DFT results

Task: estimate the PBE result for the (010) surface of monoclinic ZrO2 (space group P21/c) (7.9 Å film).
Answer: electron affinity (EA) 1.65 eV
Measurements on ZrO2 (phase not stated) find an electron affinity of 2.5 eV.

Q: What does AM05 give for the (11-20) surface of Al5P2As3 (space group R3m) (8.0 Å film)?
A: The electron affinity (EA) is 4.14 eV.

Q: What does PW91 give for a (100)-oriented BrCu3I2 surface (space group Imm2, orthorhombic) (slab thickness = 6.3 Å)?
A: The electron affinity (EA) is 2.92 eV.

Q: What does PBE+D3 give for the (11-20) surface of SnCd2Se2Te (space group P-3m1) (4.2 Å film)?
A: The electron affinity (EA) is 3.85 eV.